compound & space group & functional & formation energy [eV/atom] \\
\hline
KLa$_{2}$Ru$_{2}$Cl$_{2}$ & Amm2 & r2SCAN+rVV10 & -1.29 \\